Simulation summary

* Gd in place of Hf at the 180° domain wall on (100) in polar orthorhombic (Pca21) HfO2, with the tetragonal pattern reversed and the polar layers in register, charge -1, defect at (0, 0, 0) of the non-polar parent's cell, one defect per 51 Å² of wall: r²SCAN+rVV10 minimum bond length at Gd in the minimum-energy configuration at the domain wall 2.17 Å, Bader charge on Gd at the lowest-energy domain-wall site 2.20 e, min. Gd bond length (preferred domain) 2.17 Å, net atomic charge of Gd from Bader analysis, preferred domain 2.20 e